Relaxed structures from a DFT study of a Ga vacancy near the interface of SiO2 on the polar faces of Al0.25Ga0.75N

They can include metastable forms and reference structures, such as a clean host or a free molecule. Learned potentials proposed many of the starting structures, and made any amorphous part.

A periodic cell (Al40Ga117H12N150O146Si66, charge +1), relaxed in HSE06:
531
Lattice="11.0371 11.4701 0 -11.9201 11.4701 0 0.8757 -0.6175 24.9292" pbc="T T T"
N -2.983 7.17 0.49
N -9.172 8.832 0.457
N 2.311 8.825 0.452
N -3.42 18.642 0.491
N -6.851 11.057 0.599
N 4.634 11.06 0.589
N -2.072 4.151 0.693
N 3.303 5.704 0.719
N 0.165 6.433 0.704
N -6.053 7.926 0.699
N 5.431 7.924 0.689
N -2.512 15.622 0.695
N 2.857 17.181 0.733
N -0.275 17.91 0.718
N -5.675 16.356 0.751
N 5.801 16.357 0.755
N -1.102 1.129 0.94
N 1.04 3.385 0.858
N -0.72 9.555 0.854
N -3.696 10.313 0.856
N 7.79 10.316 0.857
N -10.032 11.879 0.879
N 1.447 11.88 0.882
N -1.545 12.603 0.937
N -4.691 13.368 0.88
N 6.787 13.37 0.88
N 0.599 14.862 0.86
N -1.158 21.028 0.855
N -7.779 14.155 0.96
N 3.697 14.162 0.961
Ga 1.927 7.013 1.249
Ga -1.185 7.696 1.218
Ga -7.381 9.295 1.222
Ga 4.111 9.295 1.199
Ga -1.621 19.178 1.236
Ga -0.32 4.688 1.34
Ga -3.447 5.4 1.251
Ga -4.257 8.504 1.309
Ga 7.229 8.505 1.305
Al -10.419 10.059 1.285
Al 1.06 10.057 1.253
Ga -8.17 12.31 1.32
Ga 3.317 12.315 1.304
Ga -0.762 16.166 1.346
Ga -3.887 16.873 1.251
Ga 1.485 18.5 1.274
Ga -2.461 2.387 1.411
Ga 2.794 3.962 1.426
Al 5.026 6.166 1.374
Al -1.993 10.855 1.426
Al 9.494 10.85 1.441
Ga -5.126 11.549 1.357
Ga 6.36 11.55 1.353
Ga -2.905 13.861 1.413
Ga 2.351 15.44 1.435
Al 4.581 17.638 1.383
Al 0.598 1.647 1.463
Al 0.153 13.125 1.455
Ga -6.007 14.635 1.506
Ga 5.472 14.636 1.508
N -3.439 5.447 3.244
N 1.975 6.999 3.237
N -1.2 7.709 3.201
N -7.366 9.225 3.226
N 4.124 9.229 3.202
N 1.111 9.973 3.204
N -3.88 16.919 3.244
N -1.64 19.189 3.217
N 0.668 21.45 3.205
N 0.632 1.641 3.327
N -0.305 4.686 3.289
N 5.011 6.218 3.278
N -4.312 8.482 3.263
N 7.169 8.482 3.257
N -2.031 10.798 3.303
N 9.451 10.792 3.315
N -5.141 11.557 3.309
N 6.34 11.557 3.307
N -8.188 12.322 3.293
N 3.294 12.32 3.284
N 0.188 13.111 3.322
N -0.746 16.159 3.293
N 4.569 17.687 3.285
N 1.536 18.481 3.262
N 2.813 3.992 3.362
N -2.941 13.875 3.359
N 8.538 13.873 3.356
N -6.006 14.675 3.418
N 5.472 14.672 3.421
N 2.371 15.463 3.371
Al 2.406 8.741 3.814
Ga -0.69 9.495 3.798
Ga 1.513 11.785 3.827
Ga 1.036 3.432 3.944
Ga -2.084 4.207 3.924
Al 3.269 5.742 3.9
Ga 0.169 6.475 3.862
Ga -2.962 7.217 3.89
Al -6.051 7.987 3.867
Al 5.436 7.986 3.856
Ga -3.816 10.273 3.912
Ga 7.669 10.271 3.913
Ga -6.901 11.017 3.92
Ga 4.584 11.018 3.91
Ga -9.964 11.794 3.876
Ga -1.592 12.594 3.925
Ga 9.889 12.591 3.928
Ga -7.792 14.121 3.945
Ga 3.686 14.123 3.947
Ga 0.592 14.907 3.948
Ga -2.525 15.682 3.926
Al -5.594 16.445 3.919
Al 5.882 16.445 3.92
Al 2.825 17.219 3.912
Ga -0.271 17.952 3.875
Ga -3.398 18.691 3.892
Al 1.949 20.227 3.885
Ga -1.13 20.969 3.861
Ga -4.707 13.342 3.97
Ga 6.776 13.342 3.969
N 2.595 8.567 5.723
N -0.935 9.443 5.725
N 3.243 5.744 5.807
N 0.187 6.445 5.847
N -2.96 7.239 5.849
N -6.058 8.028 5.78
N 5.437 8.023 5.774
N -9.977 11.81 5.823
N 1.558 12.024 5.761
N -5.589 16.445 5.816
N 5.886 16.445 5.817
N 2.796 17.227 5.816
N -3.386 18.716 5.847
N 1.969 20.21 5.813
N -1.138 20.984 5.81
N 1 3.442 5.877
N -2.034 4.214 5.873
N -3.863 10.313 5.875
N 7.633 10.31 5.874
N -6.879 11.009 5.886
N 4.614 11.013 5.886
N -1.6 12.59 5.868
N 9.884 12.583 5.864
N -4.725 13.312 5.907
N 6.757 13.312 5.906
N -7.799 14.116 5.886
N 3.682 14.124 5.891
N 0.554 14.926 5.883
N -2.475 15.689 5.875
N -0.25 17.927 5.851
Al 1.918 6.921 6.437
Ga 9.443 10.782 6.446
Al 1.491 18.456 6.421
Ga 0.622 1.618 6.47
Ga 2.787 3.943 6.454
Al -0.294 4.683 6.453
Ga -3.401 5.455 6.518
Ga 5.021 6.245 6.498
Ga -1.183 7.688 6.484
Ga -4.304 8.509 6.498
Ga 7.2 8.508 6.496
Al -7.332 9.256 6.45
Al 4.216 9.272 6.47
Ga -2.081 10.823 6.472
Al -5.162 11.564 6.485
Al 6.346 11.563 6.486
Ga -8.22 12.309 6.478
Ga 3.315 12.318 6.512
Ga 0.141 13.128 6.504
Ga -2.944 13.88 6.46
Ga 8.549 13.866 6.455
Ga -6.02 14.66 6.487
Ga 5.468 14.663 6.489
Ga 2.344 15.435 6.459
Al -0.737 16.181 6.454
Ga -3.836 16.938 6.516
Ga 4.573 17.721 6.501
Ga -1.607 19.219 6.459
Ga 0.621 21.503 6.454
N -0.29 4.673 8.337
N 1.928 6.962 8.322
N -0.735 16.147 8.338
N 1.493 18.437 8.325
N 0.655 1.581 8.413
N 2.814 3.924 8.389
N -1.197 7.771 8.416
N -7.295 9.236 8.364
N 4.192 9.245 8.367
N -10.407 10.098 8.419
N -2.039 10.779 8.395
N 9.445 10.771 8.382
N -5.158 11.584 8.381
N 6.323 11.582 8.383
N -8.244 12.359 8.432
N 3.243 12.365 8.449
N 0.21 13.059 8.432
N -2.937 13.858 8.379
N 8.542 13.858 8.374
N -6.051 14.704 8.441
N 5.433 14.705 8.443
N 2.373 15.395 8.394
N -1.639 19.248 8.405
N -3.438 5.447 8.469
N -6.412 6.251 8.495
N 5.064 6.253 8.492
N -4.339 8.487 8.463
N 7.141 8.487 8.46
N -3.882 16.92 8.468
N 1.068 10.117 8.693
Ga 2.415 8.74 8.899
Al -7.799 14.149 8.939
Al 3.688 14.165 8.949
Ga -0.319 17.943 8.938
Ga 1.945 20.237 8.914
Ga 1.037 3.39 9.036
Ga -2.058 4.166 9.017
Ga 3.287 5.681 9.034
Ga 0.119 6.46 8.954
Ga -3.829 10.289 9.009
Ga 7.668 10.287 9.002
Ga -6.917 11.045 9.025
Al -9.96 11.842 9.046
Ga -1.611 12.583 8.996
Ga 9.874 12.574 8.97
Ga -4.71 13.386 9.024
Ga 6.775 13.385 9.023
Ga 0.593 14.885 9.044
Ga -2.502 15.642 9.019
Ga 2.84 17.164 9.03
Ga -2.971 7.238 9.111
Ga -0.751 9.532 9.109
Ga 4.574 11.054 9.05
Al 1.539 11.92 9.112
Al -5.595 16.426 9.135
Al 5.883 16.429 9.136
Ga -3.398 18.714 9.105
Ga -1.136 21.013 9.077
Al -6.054 8.013 9.151
Al 5.438 8.008 9.155
N 2.364 8.698 10.84
N -7.831 14.202 10.773
N 3.653 14.208 10.78
N 1.923 20.165 10.849
N -2.04 4.11 10.925
N 0.16 6.495 10.87
N -3.778 10.299 10.922
N 7.702 10.297 10.917
N -1.615 12.594 10.892
N 9.861 12.591 10.871
N -2.484 15.581 10.927
N -0.282 17.966 10.861
N 0.995 3.313 10.98
N 3.206 5.732 11.01
N -2.939 7.248 11.047
N -6.945 11.028 11.011
N 4.536 11.033 11.027
N -9.924 11.863 10.995
N 1.57 11.891 11.046
N -4.664 13.391 10.971
N 6.816 13.392 10.972
N 0.552 14.792 10.985
N 2.766 17.202 11.011
N -3.382 18.719 11.043
N -6.131 8.085 11.141
N 5.346 8.084 11.139
N -0.651 9.589 11.102
N -5.605 16.407 11.095
N 5.878 16.411 11.096
N -1.087 21.056 11.075
Al 1.88 6.961 11.181
Al 1.438 18.432 11.173
Ga -0.278 4.672 11.526
Ga 9.44 10.837 11.544
Ga -5.127 11.589 11.518
Ga 6.365 11.587 11.521
Ga -8.116 12.475 11.495
Al 8.588 13.843 11.548
Ga -0.724 16.156 11.524
Al 0.551 1.54 11.552
Ga 2.751 3.895 11.646
Ga -10.296 10.056 11.572
Ga 1.188 10.067 11.585
Ga -2.05 10.845 11.575
Ga 3.391 12.496 11.555
Al 0.106 13.031 11.582
Al -2.899 13.849 11.556
Ga -6.1 14.557 11.576
Ga 5.387 14.564 11.571
Ga 2.311 15.375 11.648
Ga -3.314 5.41 11.662
Ga -4.259 8.548 11.684
Ga 7.225 8.548 11.683
Al -7.534 9.341 11.654
Al 3.95 9.341 11.654
Ga -3.758 16.884 11.661
Ga -1.584 19.216 11.738
Ga 4.977 6.221 11.801
Ga -1.146 7.737 11.752
Ga 4.532 17.695 11.8
O 4.61 13.448 13.029
O -6.851 13.466 13.028
O -8.796 9.737 13.106
O 2.67 9.72 13.102
O 0.233 0.939 13.162
H 2.808 3.8 13.169
O -0.214 12.43 13.188
O -2.614 13.61 13.245
O 8.88 13.606 13.236
H 2.363 15.255 13.17
O -0.099 5.158 13.256
H -0.933 7.861 13.269
O -4.987 11.401 13.285
O 6.499 11.414 13.289
O -0.543 16.623 13.258
H -1.382 19.326 13.257
O -2.783 5.253 13.373
O -3.946 8.924 13.448
O 7.519 8.927 13.448
O -3.228 16.727 13.374
O 4.971 6.057 13.624
O 4.529 17.519 13.624
O -2.401 11.05 13.718
O 9.079 11.044 13.722
Si 9.858 12.552 13.947
Si -3.987 10.414 14.037
Si 7.494 10.417 14.037
Si -1.632 12.564 13.961
Si -1.399 5.238 14.19
Si -1.844 16.71 14.19
O 3.265 7.694 14.642
Si -6.723 13.744 14.642
Si 4.747 13.74 14.646
O 2.82 19.163 14.629
Si -8.478 9.274 14.685
Si 2.993 9.272 14.688
O -5.548 14.882 14.781
O 5.923 14.878 14.768
O -7.09 10.036 14.923
O 4.374 10.052 14.909
Si 4.133 6.355 14.968
Si 3.686 17.825 14.963
O -8.197 14.183 15.141
O 3.274 14.18 15.143
O -1.313 3.999 15.215
O 2.995 5.222 15.235
O -1.398 6.55 15.173
O -1.762 15.471 15.217
O 2.549 16.691 15.235
O -1.837 18.019 15.176
O -0.845 1.457 15.478
O -6.322 12.481 15.55
O -1.305 12.932 15.494
O -4.562 10.482 15.555
O 6.908 10.477 15.554
O 5.155 12.483 15.556
O 1.154 3.232 15.688
O 0.705 14.7 15.687
Si 2.685 3.745 15.823
O -9.598 9.545 15.818
O 1.87 9.545 15.815
Si 2.236 15.216 15.823
O -3.739 5.584 15.883
Si -6.109 10.916 15.856
Si 5.363 10.915 15.853
O -4.177 17.053 15.893
Si -0.411 2.948 16.007
Si -0.859 14.424 16.014
Si -4.806 15.541 16.074
Si 6.668 15.541 16.06
O -6.448 6.574 16.33
O 5.036 6.571 16.335
Si -2.546 6.66 16.287
Si -2.983 18.13 16.292
O -2.85 8.256 16.526
O 8.633 8.256 16.528
O -0.568 9.643 16.65
O -1.002 21.109 16.647
O -3.788 14.481 16.742
O 7.688 14.482 16.727
O 5.473 15.736 17.138
Si 0.958 9.385 17.165
O -5.999 15.737 17.154
Si 0.524 20.856 17.165
O 4.879 10.569 17.345
O 2.973 3.788 17.389
Si -2.014 9.382 17.355
Si 9.472 9.382 17.353
O -6.583 10.575 17.352
O 2.521 15.256 17.389
O -0.867 3.048 17.568
O -2.873 10.732 17.634
O 8.613 10.733 17.625
O -1.305 14.53 17.577
Si 5.58 5.761 17.668
O -2.029 6.164 17.738
Si 5.134 17.229 17.66
O -2.467 17.635 17.744
O 1.073 7.929 17.912
O 0.64 19.401 17.914
Si -2.422 2.96 18.065
Si -2.859 14.433 18.079
O -10.053 10.532 18.235
O 1.425 10.528 18.235
O -4.572 6.27 18.485
O 6.909 6.274 18.494
O 4.378 5.633 18.729
Si 2.68 16.073 18.75
O 3.936 17.099 18.723
Si 3.124 4.604 18.75
Si -3.064 5.767 18.918
O -1.606 8.905 18.852
Si -6.545 11.01 18.908
Si 4.929 11.004 18.901
O -3.046 13.052 18.87
O 8.418 13.051 18.858
Si -3.503 17.24 18.926
O -2.043 20.379 18.851
O 1.818 5.532 18.977
Si -3.449 11.502 18.961
Si 8.029 11.499 18.951
O 1.377 17.003 18.982
O -2.912 4.156 19.059
O -7.428 12.358 19.117
O 4.053 12.355 19.119
O -3.351 15.629 19.071
O -5.019 11.391 19.179
O 6.458 11.373 19.164
Si 1.374 7.057 19.273
Si 0.939 18.531 19.277
O 3.387 3.423 19.807
O -7.031 9.725 19.79
O 4.442 9.721 19.785
Si -10.235 11.088 19.761
Si 1.241 11.087 19.759
O 2.948 14.891 19.805
O 2.106 1.164 19.968
O 2.598 7.801 20.016
O 1.663 12.633 19.964
O 2.167 19.27 20.018
Si -8.334 13.317 20.077
Si 3.144 13.315 20.075
Si -1.528 9.835 20.184
Si 9.953 9.84 20.184
O -0.288 10.858 20.186
O 11.193 10.862 20.189
O -2.583 6.486 20.277
O 0.088 6.886 20.266
O -2.816 10.784 20.269
O 8.663 10.789 20.262
O -3.02 17.96 20.284
O -0.349 18.365 20.269
Si -8.209 9.097 20.715
Si 3.264 9.096 20.71
O -9.336 10.25 20.805
O 2.14 10.252 20.807
Si -1.305 7.119 21.045
Si -1.741 18.595 21.049
O -1.446 8.71 21.321
O -1.891 20.186 21.322
O -7.578 13.358 21.501
O 3.894 13.355 21.503
O -6.121 11.219 22.1
O 5.358 11.222 22.095
O -7.836 8.656 22.241
O 3.639 8.657 22.236
O -1.39 6.455 22.555
Si -6.672 12.631 22.597
Si 4.805 12.631 22.596
O -1.823 17.932 22.558
O 5.372 4.207 23.221
O -5.329 8.635 23.183
O 6.146 8.636 23.176
O 4.921 15.672 23.237
O 0.002 4.278 23.291
O 2.771 4.696 23.348
O 1.57 7.302 23.26
O -0.436 15.755 23.3
O 1.128 18.779 23.263
O -1.267 1.914 23.395
O -2.693 4.1 23.401
O -4.08 6.252 23.408
O -5.485 13.414 23.381
O -1.705 13.39 23.39
O 5.991 13.414 23.381
O -3.13 15.574 23.4
O 2.324 16.167 23.363
O -4.515 17.723 23.4
O 1.557 0.871 23.525
Ga -5.452 10.375 23.533
Ga 6.038 10.377 23.522
O 1.113 12.333 23.523
O 4.682 6.614 23.554
O -2.744 8.324 23.582
O 8.731 8.325 23.586
Si 2.717 8.366 23.552
O 10.35 10.339 23.648
O -3.707 10.903 23.59
O 7.78 10.904 23.589
O 4.237 18.084 23.562
Si 2.272 19.845 23.558
Ga 1.205 5.558 23.675
Si -2.523 6.737 23.677
O 2.025 9.849 23.708
O -9.454 9.858 23.692
O -1.135 10.339 23.659
O -7.785 12.123 23.742
O 3.695 12.117 23.744
Ga -4.893 15.185 23.725
Ga 6.581 15.187 23.729
Ga 0.764 17.04 23.689
Si -2.959 18.21 23.678
Si -1.264 3.457 23.804
Si 4.22 5.074 23.845
Si 6.159 7.231 23.842
Si -1.701 14.932 23.806
Ga -0.189 0.586 23.885
Si -5.325 7.233 23.852
Ga -0.636 12.058 23.882
Si 3.772 16.547 23.86
Si -2.612 9.847 24.016
Si 8.877 9.849 24.017
Si -9.191 11.41 24.049
Si 2.288 11.407 24.049
H 1.942 2.744 24.764
H 0.097 9.04 24.764
H -3.852 12.721 24.786
H 7.627 12.724 24.785
H 1.504 14.232 24.765
H -0.336 20.511 24.765
H -6.805 13.57 24.877
H 4.672 13.587 24.877
